DFT results

* TaW2Mo2N5 (space group P3m1, #156), C_N (next to 3 Mo and 3 W), 1 out of 20: DFT (PBE) substitution energy E_sub -0.46 eV
* ordered Mg0.25Cd0.75S (space group P-43m, #215), Br_S, 1 out of 16: PBE+D4 calculated largest energy gap near the Fermi level 1.427 eV, calculated E_LUMO − E_HOMO 0.000 eV